## Sr2Th3Ge3C (P63/mcm, #193)
DFT-r2SCAN results
net magnetic moment: 0.00 μB/atom

## ordered Mg0.25Cd0.25Zn0.5Te (I-42m, #121)
DFT-r2SCAN results
density: 5.11 g/cm³
energy above competing phases: 15 meV/atom
cohesive energy: 2.52 eV/atom

## Hf2OsSi2(001) surface (P4/mbm, #127)
DFT-r2SCAN results
surface energy: 2.65 J/m2

## La2Zn2SbAsO2 (P2/m, #10)
HSEsol results
net magnetic moment: 0.00 μB/atom

## Mg8Ni15RhO24 (Cm, #8)
r²SCAN+U results
volume: 9.3 Å³/atom

## HfSi23O48 (C2/m, #12)
r²SCAN0 results
calculated band gap: 7.56 eV

## Ag5AlS4 (I-4, #82)
DFT-r2SCAN results
net magnetic moment: 0.00 μB/atom

## K2TaMo5Te6(100) surface (Pm, #6)
DFT-r2SCAN results
surface energy: 0.15 J/m2

## RaAg2SiS4 (Ama2, #40)
DFT-HSE06 results
net magnetic moment: 0.00 μB/atom

## CsLaMgTe3 (Cmcm)
DFT-HSE06 results
volume: 41.5 Å³/atom

## KNaCuNbOTe3 (P21/c, #14)
DFT-r2SCAN results
calculated band gap: 1.51 eV

## CaNiO3 (Pnma, #62)
DFT-r2SCAN results
density: 4.43 g/cm³
energy above competing phases: 7 meV/atom
cohesive energy: 4.97 eV/atom